Crystal; Space group; Method; V/N [Å³ per atom]
LiBSe2; I-42d; HSE; 17.6
1T-niobium disulphide; P-3m1; r2SCAN+D3(BJ); 19.2
TaAlGe; I4mm; GGA-PBEsol; 16.1
ScRuBi2O6; P4/mmm; GGA-PBEsol; 12.6